Calculated properties

At the DFT-r2SCAN level, an O atom (bonded to 1 In, 1 Ga and 1 Zn; to 2 In, 1 Ga and 1 Zn without the defect; 3.47 Å from the defect) at an O vacancy holding two H (charge 0; as two H on metals; the missing O was bonded to 3 In and 1 Ga; nearest metals Ga at 1.9 Å, In at 2.3 Å, In at 2.4 Å, In at 2.8 Å and In at 3.6 Å) in amorphous InGaZnO4 of low density (5.53 g/cm³) (remark: not checked against measurements; a learned potential made the glass; includes a lasting rearrangement of the glass; with the core hole its sign may differ) shows an initial-state chemical shift of the O 1s binding energy from its mean in the defect-free film of -0.07 eV and an O 1s BE shift (initial state only, same atom, defective minus pristine) of -0.40 eV.